DFT results

We ran r2SCAN+rVV10 on Nb2 cluster adsorbed on graphene (energetically best mounded or standing shape) and found that its d_min(Nb-Nb) in the cluster is 2.03 angstrom, its shortest distance to a surface C atom is 2.52 angstrom, its net Bader charge of the cluster is 0.54 e, its Hirshfeld-partitioned net spin moment on the supported cluster is 2.1 μ_B and its cluster–support adhesion energy, E_adh (gas-phase cluster fixed in the adsorbed geometry as reference, positive for binding) is 1.06 eV. We ran r2SCAN+rVV10 on a 5-atom Nb cluster on α-cristobalite SiO2(101) with 4.9 single silanols per nm² (lowest flat-lying form) (remark: may include a change of the surface itself; the flat form isn't level) and found that its d_min(Nb-Nb) in the cluster is 2.27 angstrom, its shortest distance to a surface O atom is 2.33 angstrom, its net Bader charge of the cluster is 1.34 e, its Hirshfeld-partitioned net spin moment on the supported cluster is 0.8 μ_B and its cluster–support adhesion energy, E_adh (gas-phase cluster fixed in the adsorbed geometry as reference, positive for binding) is 3.23 eV. We ran r2SCAN+rVV10 on Nb_5 cluster on monolayer WS2 (energetically best mounded or standing shape) and found that its d_min(Nb-Nb) in the cluster is 2.31 angstrom, its shortest distance to a surface S atom is 2.34 angstrom, its net Bader charge of the cluster is 2.12 e, its Hirshfeld-partitioned net spin moment on the supported cluster is 0.9 μ_B and its cluster–support adhesion energy, E_adh (gas-phase cluster fixed in the adsorbed geometry as reference, positive for binding) is 5.04 eV.